Cu2HgSnSe4 (No. 113) by r²SCAN with spin-orbit coupling → momentum-space distance between the Weyl points closest to the Fermi energy, calculated with r2SCAN 0.00 Å⁻¹